Crystal  Symmetry  Case  Functional  Result
rhombohedral BiFeO3  R3c  K substituting for Bi, 1 in 8  r2SCAN  lattice constant a 5.543 Å; lattice constant c 13.88 Å; mean distance from the doped site to its 6 nearest neighbours 2.703 Å; change in volume per atom -1.169 %
Pt₇Cu  No. 225  Zn_Pt (next to 12 Pt), 1 in 28  r2SCAN  lattice constant a 7.796 Å; mean distance from the doped site to its 12 nearest neighbours 2.728 Å; change in volume per atom -0.375 %
CuAl2-type Ta2Ni  I4/mcm  Na substituting for Ta, 1 in 16  r2SCAN  lattice constant a 6.183 Å; lattice constant c 4.868 Å; mean distance from the doped site to its 15 nearest neighbours 3.009 Å; change in volume per atom 0.319 %
Mg₂PdBi  No. 123  Li_Mg, 1 in 16  r2SCAN  lattice constant a 3.304 Å; lattice constant c 7.647 Å; mean distance from the doped site to its 5 nearest neighbours 2.854 Å; change in volume per atom -0.946 %
ordered K₀.₂Na₀.₈I  No. 71  -  HSE06  lattice constant a 4.653 Å; lattice constant b 6.692 Å; lattice constant c 23.44 Å
La₄Au₃Li  No. 25  -  r2SCAN  lattice constant a 3.997 Å; lattice constant b 4.856 Å; lattice constant c 11.54 Å; density 8.552 g/cm³; mean distance to the nearest neighbour 3.077 Å; mean distance from Li to its 9 nearest neighbours 3.178 Å
PtS  P42/mmc  Be substituting for Pt, 1 in 16  r2SCAN  lattice constant a 3.482 Å; lattice constant c 6.106 Å; mean distance from the doped site to its 4 nearest neighbours 2.233 Å; change in volume per atom -0.875 %
GaAl₂N₂As  No. 1  -  r2SCAN  lattice constant a 3.396 Å; lattice constant b 5.564 Å; lattice constant c 9.203 Å
RhPtSi  No. 216  Al_Pt, 1 in 8  r2SCAN  lattice constant a 5.625 Å; mean distance from the doped site to its 4 nearest neighbours 2.532 Å; change in volume per atom 0.256 %
Mn₂PtNi₅  No. 55  Ga_Pt, 1 in 4  r2SCAN  lattice constant a 5.101 Å; lattice constant b 10.21 Å; lattice constant c 3.626 Å; mean distance from the doped site to its 12 nearest neighbours 2.565 Å; change in volume per atom -0.802 %
BaMg₂FeH₈  No. 164  -  r2SCAN  lattice constant a 4.532 Å; lattice constant c 6.912 Å
ordered Ge₀.₆Si₀.₄  No. 44  P_Si (site 2 of 4), 1 in 20  r2SCAN  lattice constant a 3.935 Å; lattice constant b 3.936 Å; lattice constant c 27.84 Å; mean distance from the doped site to its 4 nearest neighbours 2.411 Å; change in volume per atom -0.286 %
Hf₈CN₇  No. 10  -  r2SCAN  lattice constant a 5.463 Å; lattice constant b 3.157 Å; lattice constant c 10.88 Å
chalcopyrite ZnSnP₂  -  Co_Zn, 25% Co  r2SCAN  lattice constant a 5.625 Å; lattice constant c 11.26 Å; mean distance from the doped site to its 4 nearest neighbours 2.299 Å; change in volume per atom -1.343 %
Ta3W13  Amm2  Hf substituting for Ta (next to 2 Ta and 6 W), 1 in 6  r2SCAN  lattice constant a 6.386 Å; lattice constant b 9.026 Å; lattice constant c 9.041 Å; mean distance from the doped site to its 8 nearest neighbours 2.803 Å; change in volume per atom 0.367 %
Hf₄SiP  No. 124  Zr_Hf, 1 in 16  r2SCAN  lattice constant a 6.449 Å; lattice constant c 5.225 Å; mean distance from the doped site to its 15 nearest neighbours 3.146 Å; change in volume per atom 0.295 %
natrochalcite-type NaH₃Co₂Mo₂O₁₀  -  Ga_Co, 1 in 4  r2SCAN  lattice constant a 9.424 Å; lattice constant b 6.225 Å; lattice constant c 7.611 Å; mean distance from the doped site to its 6 nearest neighbours 1.984 Å; change in volume per atom -0.027 %
Co3Si  I4/mcm  Zn substituting for Si, 1 in 8  PBEsol  lattice constant a 4.800 Å; lattice constant c 7.247 Å; mean distance from the doped site to its 8 nearest neighbours 2.401 Å; change in volume per atom 1.536 %
CsRbAs₃  No. 69  -  HSE06  lattice constant a 9.277 Å; lattice constant b 10.35 Å; lattice constant c 16.23 Å; density 3.780 g/cm³; mean distance to the nearest neighbour 2.920 Å; mean distance from Rb to its 10 nearest neighbours 3.666 Å
PdPtNi₂Ge₂  No. 99  Cu_Pd, 1 in 4  r2SCAN  lattice constant a 3.644 Å; lattice constant c 6.108 Å; mean distance from the doped site to its 13 nearest neighbours 2.825 Å; change in volume per atom -0.109 %
LaW₂Si₂C  No. 123  -  r2SCAN  lattice constant a 4.228 Å; lattice constant c 5.494 Å
K4Cu2AsSb  Amm2  Ge substituting for As, 1 in 4  r2SCAN  lattice constant a 6.199 Å; lattice constant b 10.35 Å; lattice constant c 7.607 Å; mean distance from the doped site to its 2 nearest neighbours 2.329 Å; change in volume per atom 0.991 %
MnIr₄Ga₃  No. 139  -  r2SCAN  lattice constant a 4.277 Å; lattice constant c 12.11 Å
WAlO₄  No. 12  Ge_Al, 1 in 6  HSE06  lattice constant a 9.130 Å; lattice constant b 5.693 Å; lattice constant c 4.571 Å; mean distance from the doped site to its 6 nearest neighbours 1.889 Å; change in volume per atom 0.534 %
wurtzite MgTe  -  Cl_Te, 1 in 18  r2SCAN  lattice constant a 4.562 Å; lattice constant c 7.431 Å; mean distance from the doped site to its 4 nearest neighbours 2.697 Å; change in volume per atom -0.721 %
InGa₄AlSb₆  No. 6  Sn_Al, 1 in 4  r2SCAN  lattice constant a 7.666 Å; lattice constant b 4.418 Å; lattice constant c 10.78 Å; mean distance from the doped site to its 4 nearest neighbours 2.846 Å; change in volume per atom 1.658 %
La₅Cu₄Zn  No. 123  -  r2SCAN  lattice constant a 3.660 Å; lattice constant c 18.45 Å; density 6.814 g/cm³; mean distance to the nearest neighbour 3.166 Å; shortest distance between two atoms 3.156 Å
YRu₂Ga₂C  No. 123  Cu_Ru, 1 in 8  r2SCAN  lattice constant a 4.078 Å; lattice constant c 5.480 Å; mean distance from the doped site to its 2 nearest neighbours 2.033 Å; change in volume per atom -0.246 %
wurtzite-stannite MgCu₂SiS₄  -  Ge_Si, 1 in 4  r2SCAN  lattice constant a 7.563 Å; lattice constant b 6.430 Å; lattice constant c 6.185 Å; mean distance from the doped site to its 4 nearest neighbours 2.237 Å; change in volume per atom 0.878 %
cinnabar-type CdTe  No. 152  -  r2SCAN  lattice constant a 4.561 Å; lattice constant c 10.47 Å
MnFe₂Pd₄Ni₅  No. 123  -  PBEsol  lattice constant a 3.687 Å; lattice constant c 10.82 Å
ordered Ba₀.₅Ca₀.₅O  No. 187  -  r2SCAN  lattice constant a 3.544 Å; lattice constant c 6.275 Å; density 5.094 g/cm³; mean distance to the nearest neighbour 2.538 Å; mean distance from Ca to its 6 nearest neighbours 2.494 Å